DFT results

We ran r²SCAN+rVV10 on the ligand transfer F* + PCl3 → Cl* + PFCl2, which hands Cl to a top Li atom (originally bonded to 5 F) on LiF(100) slab (simulation cell with a 1.18 nm² cross-section parallel to the surface) (remark: the product has a lower form) and found that its ZPE correction to the reaction energy (separated reactants → separated products) is 0.04 eV. We ran r²SCAN+rVV10 on the reaction O-H* + Ti(OiPr)4 → O-Ti(OiPr)3* + iPrOH (first ligand exchange) on chlorinated α-Al<sub>2</sub>O<sub>3</sub> (0001) surface with 5.1 terminal Cl and 5.1 bridging OH groups per square nanometre (cell cross-section 1.37 nm² parallel to the surface) and found that its ZPE correction to the reaction energy, separated reactants → separated products is -0.02 eV. We ran r²SCAN+rVV10 on the reaction La-O + HBr → La-Br + H-O of one molecule with one La-O bond in non-crystalline La<sub>2</sub>Si<sub>2</sub>O<sub>7</sub> (for one 2.41 Å bond chosen for a low-energy transition state, attacked La bonded to 7 O, leaving O bonded to 1 Si and 2 La at 97° and 121° to that bond) (remark: a learned potential made the glass; other bonds change too; the molecule falls apart with no barrier; the attacked bond doesn't fully break) and found that its zero-point energy correction to the reaction energy (relative to the free gas and the empty glass) is 0.16 eV. When the etch step (*N)(*O)2Si(OH) + H2O(g) + H2O(g) → (*N)(*O)Si(OH)2 + *OH + H2O(g) (H2O breaking the Si-O back bond, with a second H2O as the proton's relay) on amorphous Si2N2O with 1.7 NH2, 3.4 OH and 3.4 NH per nm² (at the Si that starts bonded to O at 1.62, O at 1.63, O at 1.63 and N at 1.71 Å, whose 1.63 Å bond breaks, 1.18 nm² cell) is calculated with r²SCAN+rVV10 (remark: its edge-sharing tetrahedra may be unusually reactive; one patch of a glass that a learned potential made; one site of one small amorphous model; the surface is metastable, as it has a lower form), the ZPE correction to the reaction energy (separated reactants → separated products) is 0.11 eV. We ran r²SCAN+rVV10 on the reaction GaCl3(g) → GaCl2* + Cl* (dissociative adsorption; GaCl2 goes to the In atom and Cl to the N atom) at two bonded surface atoms (bare In and bare N) on bare InN(11-20) (cell cross-section 1.40 nm² parallel to the surface) (remark: other bonds change too) and found that its ΔZPE of reaction (separated reactants → product) is 0.02 eV. We ran r²SCAN+rVV10 on the etch step *AsH + HBr(g) → Br (on 1 Ga) + *AsH-H (HBr splitting its H-Br bond; once the site has reacted with 1 HBr) on bare GaAs(110) (1.35 nm² cell) and found that its ΔZPE of reaction, from isolated reactants to product is 0.05 eV. We ran r²SCAN+rVV10 on the reaction O-H* + O-Pd(acac)* → (O)2Pd* + Hacac (later ligand exchange; following O-H* + Pd(acac)2 → O-Pd(acac)* + Hacac; the grafted Pd is bonded to one O and one OH of the surface) on OH-covered a-SiO<sub>2</sub> with 4.1 OH sites per nm² (calculated in a cell of 1.45 square nanometers) (remark: may be largely strain; one patch of a glass that a learned potential made; the initial surface has a lower form) and found that its ΔZPE (reactants → separated products) is -0.03 eV. When the reaction Si-O + CH3OH → Si-OCH3 + H-O of one molecule with one Si-O bond in non-crystalline HfSiO<sub>4</sub> (attack on Si bonded to 4 O, cleaving one typical 1.62 Å bond to O that bridges 2 Si at 133°) is calculated with r²SCAN+rVV10 (remark: a learned potential made the glass; other bonds change too), the zero-point energy correction to the reaction energy (relative to the free gas and the empty glass) is 0.11 eV. We ran r²SCAN+rVV10 on the reaction Te-O + H2O → Te-OH + H-O of one molecule with one Te-O bond in non-crystalline TeO<sub>2</sub> (single 2.13 Å bond picked for low TS energy, attacked Te 4-fold coordinated by O, leaving O 2-fold coordinated by Te, bond angle at that O 112°) (remark: a learned potential made the glass) and found that its zero-point energy correction to the reaction energy (relative to the free gas and the empty glass) is 0.11 eV. When the etch step (*Ge)2(*GeF)SiF + F(g) → (*Ge)(*GeF)SiF2 + *Ge• (F• breaking the Si-Ge back bond, from the Si side) on Si0.5Ge0.5(100)-(2×1), with one F on each dimer atom (at a site where one Si atom starts bonded to F at 1.59, Ge at 2.38, Ge at 2.39, Ge at 2.46 Å, 1.22 nm² cell) is calculated with r²SCAN+rVV10 (remark: its electronic state is in doubt; one random arrangement of the alloy), the ΔZPE of reaction (separated reactants → product) is 0.05 eV. We ran r²SCAN+rVV10 on the reaction O-H* + AlCl3 → O-AlCl2* + HCl (first ligand exchange) on hydroxylated monoclinic-phase ZrO<sub>2</sub>(-111) at 4.5 bridging OH per nm² (calculated in a cell of 1.33 square nanometers) and found that its ZPE correction to the reaction energy from separated reactants to separated products is -0.10 eV. When the etch step (*N)2(*NH)SiF + HF(g) + NH3(g) → (*N)(*NH)SiF2 + *NH + NH3(g) (HF breaking the Si-N back bond (to *N), with NH3 as the proton's relay) on F/NH-terminated β-Si<sub>3</sub>N<sub>4</sub>(0001) (6.0 F/nm², 6.0 NH/nm²) (computational cell spanning 1.50 nm² in the surface plane) is calculated with r²SCAN+rVV10 (remark: the product has a lower form), the ZPE correction to the reaction energy (separated reactants → separated products) is 0.13 eV. When the etch step (*Si)2(*SiH)Si• + Cl2(g) → (*Si)2(*SiH)SiCl + Cl(g) (the dangling bond taking Cl from Cl2) on (2×1) Si(100) with one hydrogen atom chemisorbed on each atom of the surface dimers (computational cell spanning 1.18 nm² in the surface plane) is calculated with r²SCAN+rVV10 (remark: other bonds change too; without the halogen atom's spin-orbit coupling), the ZPE correction to the reaction energy (separated reactants → separated products) is 0.01 eV. We ran r²SCAN+rVV10 on the reaction Sn-O + H2 → Sn-H + H-O of one molecule with one Sn-O bond in amorphous ZnSnO3 (at one 1.96 Å bond picked for a low transition state, with the attacked Sn bonded to 5 O, and the leaving O to 2 Zn and 1 Sn at angles of 104° and 124° to the bond) (remark: a learned potential made the glass; reducing the cations instead may be far more favourable; the attacked bond doesn't fully break; the energy may include a settling of the glass) and found that its zero-point energy correction to the reaction energy (relative to the free gas and the empty glass) is 0.22 eV. We ran r²SCAN+rVV10 on the reaction Si-C + CH3OH → Si-OCH3 + H-C of one molecule with one Si-C bond in hydrogen-free silicon oxycarbide glass with 9 atomic percent carbon (simulated as Si<sub>42</sub>C<sub>10</sub>O<sub>64</sub>) (site: 1.97 Å Si–C bond selected for low product energy, Si coordinated by 3 O and 1 C, leaving C by 4 Si, angles to the bond 100°, 110° and 111°) (remark: the glass is a bond-switching model) and found that its zero-point energy correction to the reaction energy (relative to the free gas and the empty glass) is 0.08 eV. We ran r²SCAN+rVV10 on the reaction Zn-O + HCl → Zn-Cl + H-O of one molecule with one Zn-O bond in amorphous InGaZnO4 (at one 1.95 Å bond picked as typical, with the attacked Zn bonded to 4 O, and the leaving O to 2 Zn and 2 In at angles of 93°, 93° and 127° to the bond) (remark: a learned potential made the glass; other bonds change too; the molecule falls apart with no barrier; the attacked bond doesn't fully break) and found that its zero-point energy correction to the reaction energy (relative to the free gas and the empty glass) is 0.17 eV.